Computed values

formula; system; method; remark; result
vacuum-separated Hf0.5Zr0.5O2 (101) slab containing 8 cation planes and constructed from the non-centrosymmetric orthorhombic structure (space group Pca2_1); 1 H2O adsorbed for every 37 Å² of each face, alternately stacked Hf and Zr planes, polar direction parallel to c; r2SCAN on r2SCAN+rVV10 geometries; "not checked against measurements; includes the effect of the field from its faces' net charge; it may have no barrier to the lower form; only metastable"; "slab energy in excess of the bulk crystal and free H2O at 0 K, divided by the total area of both surfaces 0.934 J/m2; energy above the monoclinic bulk (space group P21/c), with H2O referenced to the free molecule at 0 K 322.7 meV per cation"
otherwise H-covered GaN(0001), strained by +1.5% in its plane; reaction CH3* + H* → CH4(g) (recombinative desorption) at two neighbouring top atoms (Ga-CH3 and Ga-H), H on three top atoms in four, 1.08 nm² cell; HSE06-D3(BJ)//r2SCAN+rVV10; r2SCAN+rVV10 missed its lab check on barriers; "energy barrier 2.63 eV; Eb,rev referenced to the adsorbed products 0.65 eV"
Si2Cl6 adsorbed on Co/Si-terminated CoSi(100); -; optB88-vdW//rev-vdW-DF2; "the same calculation in rev-vdW-DF2 missed its lab check on binding energies; some starts fell apart, so it may be short-lived"; "adsorption free energy in the harmonic approximation at 200 °C and 10 Pa -0.39 eV; adsorption free energy in the harmonic approximation at 300 °C and 10 Pa -0.11 eV; adsorption free energy in the harmonic approximation at 400 °C and 10 Pa 0.16 eV"
gas-phase reaction TaF3 → TaF2 + F; -; a collision-limit estimate on CCSD(T)//PBE0-D3(BJ); "not checked against measurements; a ground state's spin is unsure"; "common logarithm of an upper bound on the high-pressure-limit rate constant in s⁻¹ at 200 °C -52.7; common logarithm of an upper bound on the high-pressure-limit rate constant in s⁻¹ at 300 °C -40.5; common logarithm of an upper bound on the high-pressure-limit rate constant in s⁻¹ at 400 °C -32.0"